Al3Co2Cu (space group P-3m1, no. 164) by DFT-r2SCAN -> largest atom-resolved magnetic moment 1.05 μB, spontaneous magnetization 0.00 T, absolute value of the spin polarization at EF 0.0 %, energy of the lowest non-ferromagnetic order relative to the ferromagnetic state -2 meV per magnetic atom
BiCuMo2O8 (space group I-4, no. 82) by DFT-HSE06 -> theoretical direct gap Eg^dir 2.22 eV